First-principles data

Q: What does PBEsol ΔSCF on r2SCAN+rVV10 geometries give for a Ga atom (in C2H6Ga; bonded to 2 C, and to 2 O of the surface) of reacted GaMe3 (split into C2H6Ga (on O) and CH3 (on Ga)) on bare a-InGaZnO$_4$ (adsorbate coverage of 0.86 per nm²) (remark: its lab check passed, but had no case like this; one small patch, and a learned potential made the glass; its calibration, in a metal, may not carry over; other products may be lower)?
A: The Ga 2p3/2 XPS peak position on a binding-energy scale zeroed at the adsorbate-free surface's vacuum level and calibrated with one measured line is 1122.80 eV.

Task: estimate the HSE06 ΔSCF on r2SCAN geometries result for the (Hf$_{\mathrm{Si}}$ + Va$_{\mathrm{O}}$) complex in alpha-quartz SiO$_2$ (P3$_2$21) (charge 0, atom: Si with 3 O at 1.64 to 1.65 Å, 1.5 Å from the defect) (remark: such values missed their lab check; the frozen core may make Si's shifts 10 to 20% too large).
Answer: Si 2p binding energy shift with respect to the pristine bulk -1.52 eV